With HSE06, we obtain for a neutral Ag vacancy (site 3 of 3) in Ba6Ag5Ga (space group C2/m) (24-atom cell) a density of states within about 0.4 eV of the Fermi energy of 0.711 states/eV per atom.
With vdW-DF, we obtain for orthorhombic ZrMoSi (space group No. 62) a density of states within about 0.4 eV of the Fermi energy of 0.484 states/eV per atom.
Calculations on neutral Ag_Rh in orthorhombic YRhAuAg (space group No. 47) (cell size N_atoms = 32) with MGGAC yield a density of states within about 0.4 eV of the Fermi energy of 0.437 states/eV per atom.
With rVV10, we obtain for monoclinic PtInF6 (space group No. 12) a density of states within about 0.4 eV of the Fermi energy of 0.340 states/eV per atom.
Calculations on orthorhombic CoNi2Cu3Al6 (space group No. 65) with MS-PBEl yield a density of states within about 0.4 eV of the Fermi energy of 0.275 states/eV per atom, a DOS spin polarization near EF of -10.30 % and a max. atomic spin moment ms of 0.883 μB.
With PBEsol, we obtain for Sn substituting for Ir in B2 IrAl (space group Pm-3m) (1 in 16) a density of states within about 0.4 eV of the Fermi energy of 0.383 states/eV per atom.
Calculations on Ir_Pt (next to 5 Al and 7 Pt) in orthorhombic Pt5Al3 (space group No. 55) (1-in-20 replacement) with mTASK yield a density of states within about 0.4 eV of the Fermi energy of 0.229 states/eV per atom.
Calculations on a vanadium atom occupying a Ti lattice site in tetragonal LaTiAlGe2 (space group No. 119) (1-in-5 replacement) with HSE06 yield a density of states within about 0.4 eV of the Fermi energy of 0.430 states/eV per atom, a DOS spin polarization near EF of -2.54 %, a M_tot per cell of 1.949 μB and a max. atomic spin moment ms of 2.543 μB.
Calculations on Ge_As in tetragonal BaIr2BAs (space group No. 107) (1-in-5 replacement) with r²SCAN yield a density of states within about 0.4 eV of the Fermi energy of 0.351 states/eV per atom.
Calculations on orthorhombic WPt5 (space group No. 65) with r²SCAN yield a density of states within about 0.4 eV of the Fermi energy of 0.840 states/eV per atom.
Calculations on Ti5Al2C3 MAX phase with r2SCAN+rVV10 yield a density of states within about 0.4 eV of the Fermi energy of 0.325 states/eV per atom.
With r2SCAN+rVV10, we obtain for neutral V_S (next to 2 La and 4 Y) in rhombohedral La3Y5S8 (space group No. 166) (cell size N_atoms = 32) a density of states within about 0.4 eV of the Fermi energy of 0.469 states/eV per atom.
With PBEsol, we obtain for a neutral N vacancy (site 3 of 6) in W5MoN6 (space group P3m1) (48-atom cell) a density of states within about 0.4 eV of the Fermi energy of 0.658 states/eV per atom.
With r²SCAN, we obtain for tetragonal Hf2Nb2CN3 (space group No. 123) a density of states within about 0.4 eV of the Fermi energy of 0.402 states/eV per atom.
With PBEsol, we obtain for trigonal Ga3N2P (space group No. 156) a density of states within about 0.4 eV of the Fermi energy of 0.070 states/eV per atom.
Calculations on orthorhombic NbMo2ReS8 (space group No. 25) with v2-sregTM yield a density of states within about 0.4 eV of the Fermi energy of 0.384 states/eV per atom.
With SCAN+rVV10, we obtain for Cd_In in hexagonal InVSe2 (space group No. 187) (1-in-9 replacement) a density of states within about 0.4 eV of the Fermi energy of 0.549 states/eV per atom.
With LDA, we obtain for Y2PdCuAl4 (space group Amm2) a density of states within about 0.4 eV of the Fermi energy of 0.362 states/eV per atom.
Calculations on W_Ta in trigonal TaGe2 (space group No. 153) (1-in-9 replacement) with HSE06 yield a density of states within about 0.4 eV of the Fermi energy of 0.253 states/eV per atom.
With r2SCAN+SOC, we obtain for Cd_Si in tetragonal Ta2Si (space group No. 140) (1-in-8 replacement) a density of states within about 0.4 eV of the Fermi energy of 0.519 states/eV per atom.
Calculations on neutral Zn_Cu (6-fold site) in cubic Cu5ZnO8 (space group No. 216) (cell size N_atoms = 28) with r²SCAN yield a density of states within about 0.4 eV of the Fermi energy of 0.353 states/eV per atom, a DOS spin polarization near EF of 59.65 %, a M_tot per cell of 11.01 μB and a max. atomic spin moment ms of 0.970 μB.
With PBEsol, we obtain for orthorhombic Mn3Re3Cd2Ge4 (space group No. 65) a density of states within about 0.4 eV of the Fermi energy of 0.741 states/eV per atom, a DOS spin polarization near EF of -3.87 %, an arithmetic mean of the Voigt and Reuss shear moduli of 75.97 GPa, an isotropic Young's modulus in the Voigt–Reuss–Hill (VRH) scheme of 194.1 GPa, a highest zone-center phonon frequency of the computed cell of 296.9 1/cm and a max. atomic spin moment ms of 2.807 μB.
Calculations on neutral P_Bi in rhombohedral Sc2PBi (space group No. 160) (cell size N_atoms = 28) with r²SCAN yield a density of states within about 0.4 eV of the Fermi energy of 0.596 states/eV per atom.
With TASK, we obtain for trigonal TaSi2 (space group No. 151) (remark: doubtful: the average over energy may be far from the value at the Fermi level itself, and can even change the other way) a density of states within about 0.4 eV of the Fermi energy of 0.266 states/eV per atom.